Calculated properties

gas-phase ion-pair formation e⁻ + TiCpH3 → TiH3⁺ (rearranged) + Cp⁻ + e⁻ by PBE0-D3(BJ)//ωB97X-D3(BJ) (remark: not checked against measurements) => thermodynamic threshold (T = 0 K) 9.18 eV
the gas-phase dissociative ionization e⁻ + MoBr(CO)3 → MoBr(CO)2⁺ + CO + 2 e⁻ by CCSD(T)//ωB97X-D3(BJ) (remark: not checked against measurements; a ground state's spin is unsure) => thermodynamic threshold (T = 0 K) 9.70 eV
clean Si(001)-(2×1) apart from the reaction site, reaction PCl2* → PCl* + Cl* (decomposition of an adsorbed fragment; the group's Cl moves to a surface Si atom that is two bonds from its site, and its P atom bonds to a surface Si atom that is two bonds from its site) at the two atoms of one dimer (Si-PCl2 and Si-Cl), surface supercell of 2.36 nm² by r²SCAN+rVV10 (remark: a bare dimer is flat rather than buckled in some state) => d(Cl-Si) of the new bond, product 2.08 angstrom, d(P-Si) of the new bond, product 2.43 angstrom
SiCl4 over fluorinated c-In2O3(111) (bixbyite, 10.1 F per nm²), molecular adsorption, coverage 0.56 nm⁻² by RPBE-D3//r²SCAN+rVV10 (remark: not checked against measurements; one of several forms of this termination; at best metastable, as a reacted form is lower in r2SCAN+rVV10; a bond of the surface opens) => energy of adsorption, negative when adsorption is favorable -0.09 eV
otherwise H-covered Ge(001)-2×1, reaction Si2H6(g) → SiH3* + SiH3* (dissociative adsorption; SiH3 goes to the Ge atom and SiH3 to the Si atom) at the two atoms of one dimer (bare Ge and bare Si), 2.56 nm² cell by r²SCAN+rVV10 (remark: this method missed its lab check on barriers) => Ea from the adsorbed state 0.66 eV, ETS − E(separated reactants) 0.13 eV, reverse barrier height Eb,rev 2.49 eV, effective energy barrier (largest climb from any state to any later state on the path) 0.66 eV
zinc-blende AlP [F-43m, #216], point defect B_P by DD-RSH-CAM => emission FWHM at 300 K for hole capture in charge state -2 0.36 eV
gaseous CH2I2, name: diiodomethane by B2GP-PLYP-D3(BJ)//ωB97X-D3(BJ) (remark: not checked against measurements; not a one-electron transition, so may not be a spectrum's first strong band) => vertical detachment energy of the anion (weakly bound fragments) 3.21 eV
an isolated pair of neutral Ne and Mn atoms, lowest electronic state found, relative to the separate atoms by scalar-relativistic CCSD(T) (remark: not checked against measurements) => pair interaction energy at an interatomic distance of 0.125 Å 12099.1 eV, pair interaction energy at an interatomic distance of 0.15 Å 8755.3 eV, pair interaction energy at an interatomic distance of 0.2 Å 4981.8 eV, pair interaction energy at an interatomic distance of 0.25 Å 3106.4 eV, pair interaction energy at an interatomic distance of 0.3 Å 2088.3 eV, pair interaction energy at an interatomic distance of 0.35 Å 1470.6 eV
the gas-phase dissociative electron attachment e⁻ + AsH2(OH) → AsH(OH) + H⁻ by ωB97M-V//ωB97X-D3(BJ) (remark: not checked against measurements) => thermodynamic threshold (T = 0 K) 2.14 eV
wurtzite AlN alloyed with Zn and Ta at 33.3% and 16.7% of the cation sites, respectively, fully relaxed, one Al24Zn16Ta8N48 SQS, uniform switching through the layered hexagonal (P6_3/mmc) structure by DFT-LDA (remark: not checked against measurements) => energy barrier to polarisation reversal, ΔEb 102.5 meV per formula unit, ΔE(reversed − initial), same dopant site occupancy -12.7 meV per formula unit, half of the polarisation reversal 2P_s along the c-axis 118.2 μC/cm²
amorphous In-Ga-Zn-O (In:Ga:Zn = 1:1:4), O atom (bonded to 4 Zn at 1.90 to 2.01 Å), non-defective cell, melt-quench realization 3 by r²SCAN with semicore states (remark: such values missed their lab check; a learned potential made the glass) => NQCC C_Q for ¹⁷O -1.39 MHz
freestanding (111)-oriented film of cubic HfO2 (P-43m, 5 cation layers thick), NH substituted for O on both faces, 2 per face per 44 Å² cell by PBEsol on r²SCAN+rVV10 geometries (remark: not checked against measurements; the film left that phase as it relaxed, and what it became depends on the search; sensitive to the arrangement of H) => absolute difference in E_vac between the top and bottom surfaces 1.76 eV
a bilayer of MoSSe (S-Mo-Se from the bottom) on MoSe2 in AbA AbA stacking, sites lettered from the bottom, anions in capitals, strained to a common lattice by HSE06-D3(BJ) on r²SCAN+rVV10 geometries (remark: not checked against measurements; sensitive to the layer spacing, which this method didn't relax) => relative stacking energy (AbA BcB set to zero) 137.12 meV per unit cell
reaction AlH2(Cp)* → AlH(Cp)* + H* on Al/Rh-terminated RhAl(110) by harmonic transition-state theory on r²SCAN+rVV10//rev-vdW-DF2 (remark: the same calculation in rev-vdW-DF2 missed its lab check on barriers) => log₁₀ of the forward rate constant kf (s⁻¹) at 200 °C 12.8, log₁₀ of the forward rate constant kf (s⁻¹) at 300 °C 12.8, log₁₀ of the forward rate constant kf (s⁻¹) at 400 °C 12.9, log10(k_rev/s⁻¹) at 300 °C, per site at unit coverages 12.7, log₁₀ of the surface reaction probability per collision from the gas phase at 300 °C 0.0
3C-SiC [F-43m, #216], point defect Zn_C by r²SCAN with HSE06 band edges (remark: a further charge may be stable) => q_max (stable charge states) 4 e, minimum stable charge q_min 0.00 e
CNH* dissociation to CN* + H* at the (321) surface of molybdenum by optB88-vdW//rev-vdW-DF2 (remark: not checked against measurements) => reaction energy with each species adsorbed separately -0.81 eV